crystal & space group & system & method & remark & Zr-rich equilibrium activation enthalpy of diffusion via V_Zr, with its most stable site as the zero of energy [eV] & equilibrium activation energy for diffusion by the Zr vacancy mechanism, relative to its most stable site (C-rich limit) [eV] \\
\hline
cubic ZrC & No. 225 & dissolved W, rich limits from the elemental reference phases or the onset of spontaneous vacancy formation, neglecting secondary compound phases & optB86b-vdW on r2SCAN geometries & the same calculation in r2SCAN missed its lab check; this route is in doubt & 12.93 & 11.74 \\